Simulation summary

SevenNet-0 (machine-learned potential) gives B2 Ge1 O6 Pb1 [R-3, rhombohedral] a volume of 11 Å³/atom.

MACE-MPA-0 (machine-learned potential) gives GeCSe4 [Cc] a volume of 29 Å³/atom.